Simulation summary

1. Ba4Bi2O9 (P-1), conduction electrons: r2SCAN + spin-orbit coupling 900 K Seebeck coefficient when doped to 1e+18 carriers per cubic centimeter -627 uV/K, 900 K Seebeck coefficient when doped to 1e+19 carriers per cubic centimeter -430 uV/K, 900 K Seebeck coefficient when doped to 1e+20 carriers per cubic centimeter -238 uV/K, 900 K Seebeck coefficient when doped to 1e+21 carriers per cubic centimeter -70 uV/K
2. Zn3BeSe4 (P-43m), absolute temperature 300 K: r2SCAN meta-GGA upper cut-off frequency enclosing 50% of the integrated spectral thermal conductivity κ(ω) for 100 nm grains 64 1/cm, upper cut-off frequency enclosing 90% of the integrated spectral thermal conductivity κ(ω) for 100 nm grains 137 1/cm
3. ThCo (Cmcm): r2SCAN meta-GGA ρa(300 K) 14 μΩ cm, 300 K resistivity in the b direction 32 μΩ cm, electrical resistivity along the c axis at 300 K 15 μΩ cm
4. Sr2FeSbO6 (I4/m): r2SCAN+U volume 12 Å^3/atom
5. SnMoF6 (C2/m): r2SCAN+U volume 19 Å^3/atom
6. NiGa2O4 (nickel gallate) (P4_122), absolute temperature 600 K: r2SCAN+U median mean free path of heat-carrying phonons 120 nm, median speed of heat-carrying phonons 4.1 km/s, median lifetime of heat-carrying phonons 21 ps
7. ScZrBi (P4/nmm): r2SCAN meta-GGA ΔSC 0.078 meV, London magnetic penetration depth 73 nm, superconducting coherence length 620 nm, electronic specific heat coefficient γ including electron-phonon enhancement 8.8 mJ/(K² mol of formula units), N_↑(EF) + N_↓(EF) 0.86 per eV per atom, Drude plasma frequency 3.3 eV
8. AgIn4AlSe8 (P-42m): r2SCAN+rVV10 and r2SCAN main Raman peak position 159 1/cm, percentage share of the strongest Raman line in the spectrum's area 22, Raman scattering efficiency S of the strongest mode 2900 ×10⁻⁹ per cm per sr, combined scattering efficiency of all Raman-active modes 13000 ×10⁻⁹ per cm per sr, mean ε∞ 6.91
9. MgMnS2 (R3m): r2SCAN and HSE06 static k value 7
10. Ca3GaAs3 (Pnma), conduction electrons: r2SCAN + spin-orbit coupling (remark: The undoped crystal's own electrons and holes change the coefficient by 10 μV/K or more up to 10¹⁸ per cm³ at 900 K, and the second set's often at heavier doping and lower temperature too. Those values hang on the gap, and on giving electrons and holes the same relaxation time. r2SCAN usually makes a gap too narrow. HSE06 gives these bands a gap of 0.95 eV) 300 K Seebeck coefficient when doped to 1e+18 carriers per cubic centimeter -474 uV/K, 300 K Seebeck coefficient when doped to 1e+19 carriers per cubic centimeter -279 uV/K, 300 K Seebeck coefficient when doped to 1e+20 carriers per cubic centimeter -103 uV/K, 300 K Seebeck coefficient when doped to 1e+21 carriers per cubic centimeter -18 uV/K
11. BiInSe2 (R3m): HSE06 + spin-orbit coupling intrinsic a-axis thermopower at 300 K -17 uV/K, intrinsic a-axis thermopower at 600 K -9 uV/K, intrinsic a-axis thermopower at 900 K 4 uV/K, Sc (undoped, 300 K) 51 uV/K, Sc (undoped, 600 K) 123 uV/K, Sc (undoped, 900 K) 122 uV/K
12. bazirite (barium zirconium silicate): r2SCAN meta-GGA root mean square atomic displacement (Ba, ∥ c, 298 K) 0.134 Å, root-mean-square displacement of barium perpendicular to the c axis at 298 K 0.097 Å, root mean square atomic displacement (Zr, ∥ c, 298 K) 0.064 Å, root-mean-square displacement of zirconium perpendicular to the c axis at 298 K 0.072 Å, root mean square atomic displacement (Si, ∥ c, 298 K) 0.072 Å, root-mean-square displacement of silicon perpendicular to the c axis at 298 K 0.067 Å